According to LDA, the Hf2ZnN (11-20) surface (R-3m) (6.4 Å thick film) has a D(E) averaged from about 0.2 eV below to about 0.2 eV above EF of 0.681 states/eV per atom.

According to r2SCAN+rVV10, Sn_Ti in 1T-TiS2 (sublattice concentration 1/9) has a ΔE_sub of 3.69 eV.